Simulation summary

Mg2PbCl6 [P-31m], -1.5% biaxial strain in the (0001) plane by r2SCAN → mean electron mass 0.88 electron masses
intermetallic YIrAgAl5 [C2/m] by r2SCAN → lattice constant a 8.470 Å, lattice constant b 9.685 Å, lattice constant c 8.047 Å, density 5.990 g/cm³, mean distance to the nearest neighbour 2.570 Å, β of the conventional cell 118.4 °
VS2 [Pa-3], spins up-up-down-down by HSE06 → calculated band gap 1.97 eV
YB6 (yttrium boride) [Pm-3m], ε_biax = +1% in the (110) plane by HSE06 → density of states within about 0.2 eV of the Fermi level 0.106 states/eV per atom
intermetallic DyIrInGa4 [P4/mmm] by PBEsol → density of states within about 0.2 eV of the Fermi level 1.166 states/eV per atom, spin polarisation near the Fermi level -77.13 %, largest spin moment on one atom 4.616 μB
Te2Se [P63mc], uniaxial strain ε = +1.5% along [0001] by HSE06+D3 → lattice constant a 4.034 Å, lattice constant c 12.99 Å, density 6.060 g/cm³, mean distance to the nearest neighbour 2.870 Å, shortest distance from Se to its first shell of neighbours 2.816 Å, longest distance from Se to its first shell of neighbours 2.816 Å
Sc6SeTe8 [P3m1] by rev-vdW-DF2 → calculated smallest direct gap 0.850 eV
SbCl5 [P21/c], under 2 GPa pressure by r2SCAN+D4 → calculated smallest direct gap 2.074 eV